Calculated properties

VZrCN in R3m was studied in TPSS (remark: doubtful: it includes the strain energy of another functional's geometry), where its formation energy from the elements equals -1.06 eV atom⁻¹.
CuY3S3TeSe in No. 174 was studied in PET-OMat-S (machine-learned potential), where its formation energy from the elements equals -1.26 eV atom⁻¹.
Within PBE+U, Ni2TlGaO5 in Cmcm is found to have a formation energy from the elements of -1.40 eV atom⁻¹.
ordered AlSb0.75P0.25 in No. 38 (ordered Ima2 structure) was studied in GGA-PBEsol, where its formation energy from the elements equals -0.17 eV atom⁻¹.
GeSb2Te4 in No. 119 was studied in GGA-PBE, where its formation energy from the elements equals -0.01 eV atom⁻¹. When GeSb2Te4 (phase not stated) is measured, the formation enthalpy is -92 kJ/mol, or -0.136 eV/atom.
Within revPBE, Ni2AgSn in No. 216 is found to have a formation energy from the elements of 0.11 eV atom⁻¹.
LiBiTi2O6 in No. 25 was studied in rSCAN (remark: doubtful: it includes the strain energy of another functional's geometry), where its formation energy from the elements equals -2.64 eV atom⁻¹.
BaHfS3 in No. 194 was studied in GGA-PBE, where its formation energy from the elements equals -1.81 eV atom⁻¹.